## rhombohedral barium titanate, Lu-for-Ba substitution (LuBa), 1 in every 9 substituted
BEEF-vdW results
remark: doubtful: it includes the strain energy of another functional's geometry
substitution energy: 0.36 eV

## chalcopyrite ZnSiAs2 (I-42d), In substituting for Si, 1 in 8
MACE-MPA-0 (machine-learned potential) results
substitution energy: 0.46 eV

## Pd8AuSn6 (R-3), Zn-for-Pd substitution (ZnPd) (12-fold site), 1 in every 16 substituted
MS1 results
remark: doubtful: it includes the strain energy of another functional's geometry
substitution energy: -0.13 eV

## 2H-TaS2 (P63/mmc), Mo substituting for Ta, 1 in 8
rVV10 results
substitution energy: 0.60 eV

## TiCu3Zn4 (P4/mmm), Mn-for-Cu substitution (MnCu) (site 2 of 3), 1 in every 12 substituted
DFT-PBEsol results
substitution energy: -0.09 eV

## YPd6Cu6 (C2/m), Au substituting for Pd (site 3 of 3), 1 in 12
DFT (r2SCAN) results
substitution energy: 0.10 eV

## ordered Sc0.25In0.5Al0.25N (R3m), Ge-for-Al substitution (GeAl), 1 in every 4 substituted
hybrid DFT (HSE06) results
remark: doubtful: it includes the strain energy of another functional's geometry
substitution energy: 4.30 eV

## Ca3SiO (Imma), Na-for-Ca substitution (NaCa) (11-fold site), 1 in every 18 substituted
hybrid DFT (HSE06) results
substitution energy: 1.40 eV